First-principles data

formula & symmetry & system & theory & remark & result \\
\hline
GaO & P4$_{1}$2$_{1}$2, #92 & - & LDA & - & mean electron mass 0.78 electron masses \\
PtPd3Fe4 & I4/mmm & spins ferromagnetic & PBEsol & - & net moment 1.6 μB per atom \\
In$_{5}$SnBi$_{2}$AsTe & P1, #1 & - & TM & doubtful: it includes the strain energy of another functional's geometry & energy of formation 0.0 eV per atom \\
MnZnGa$_{4}$O$_{8}$ & F$\bar{4}$3m, #216 & - & HSE03 & - & calculated band gap 2.5 eV \\
CoAu$_{3}$Sn$_{4}$ & P$\bar{3}$m1, #164 & - & HSE06 & - & volume 21 Å³ per atom \\
Hf$_{4}$InGaC$_{2}$ & R$\bar{3}$m, #166 & - & PET-MAD-S 1.6 (machine-learned potential) & - & energy of formation -0.8 eV per atom \\
Ti$_{2}$SnO & P6$_{3}$/mmc, #194 & - & PBEsol+DMFT & - & largest lasting moment of a d shell in the paramagnet 0.199 μB; largest instantaneous moment of a d shell 1.614 μB; mass enhancement of the quasiparticles 1.273 \\
MgCd$_{5}$S$_{4}$Te$_{2}$ & P3m1, #156 & - & PBEsol & - & shear modulus (Hill average) 14.36 GPa; Young's modulus (Hill average) 39.43 GPa; elastic constant C11 71.79 GPa; elastic constant C12 43.49 GPa; elastic constant C13 38.16 GPa; elastic constant C33 81.43 GPa \\